DFT results

## gas-phase reaction GaCl2(OCH2CF3) → GaCl2 + OCH2CF3
PBE0-D3(BJ) results
Ga-O distance to the leaving ligand in the reactant: 1.770 Å
total Wiberg-Mayer bond order to the leaving ligand: 0.80
relaxed force constant of the bond that breaks: 347 N/m
Bader charge on the leaving ligand in the reactant: -0.63 e
electronic dissociation energy to unrelaxed fragments: 368 kJ/mol